Formula  Space group  Method  Debye temperature from elastic constants [K]
Rb2AuBi  No. 63  PBEsol  95.69